First-principles data

Tl2Fe3S4 (Ibam), (123) surface, ending in 2 Fe over Fe / r2SCAN / moment within spheres of topmost atoms (Fe) 3.07 μB
PbAuF5 (C2/c) / r²SCAN+rVV10 / nearest neighbours (Au–F) 1.93 Å / nearest neighbours (Pb–F) 2.24 Å
Ba2NdO6Sb (R-3, no. 148), H in an interstitial position, in the growth that favours it most / r²SCAN with HSE06 band edges / formation energy with Fermi level in mid gap 1.30 eV
KNdO8W2 (C2/m, no. 12), (11-1) facet, terminated by O over O / r2SCAN / outer atoms move out from slab middle (O) 0.14 Å